DFT results

r2SCAN meta-GGA predicts that a Ga atom (bonded to 4 O; 3.52 Å from the defect) at an O vacancy holding one H (charge -1; as H on metal; the missing O was bonded to 3 In and 1 Zn; nearest metals Zn at 1.6 Å, In at 1.9 Å, In at 2.4 Å, In at 2.4 Å and Ga at 3.5 Å) in amorphous InGaZnO4 (a-InGaZnO4) (remark: not checked against measurements; a learned potential made the glass; metals trap two of the electrons, and in HSE06 such forms are almost never as stable as charge +1; without the cell's charged background, about 0.2 eV higher per unit of positive charge; with the core hole its sign may differ) has a Ga 1s binding energy shift without final-state effects, relative to the Ga average in the defect-free film of -0.45 eV and a Ga 1s binding energy shift in the initial-state approximation, relative to the same atom without the defect of -0.03 eV.